RPA on RPBE's orbitals, for r2SCAN's lowest face predicts that Zn2HfO4 (C2/m) has a surface formation energy calculated within the random-phase approximation (RPA) of 0.57 J m⁻². r2SCAN meta-GGA predicts that a (101)-oriented Tl₃ZnCl₅ surface (I4/mcm) has an ionisation energy of 6.83 eV. r2SCAN+rVV10 predicts that the (101̄4) surface of thallium antimony ditelluride (TlSbTe₂) (R3̄m) has an ionisation energy of 4.56 eV. r2SCAN meta-GGA predicts that a (112̄1)-oriented Mn₆Si₂B surface (P6̄2m) has a surface energy γ of 1.91 J m⁻².